Computed values

At the HSE level, Hf2SnO5 [P21/c] shows a computed bandgap energy of 3.3 eV.

At the HSE level, CdZn4Be3Se8 [P1] shows a computed bandgap energy of 2.9 eV.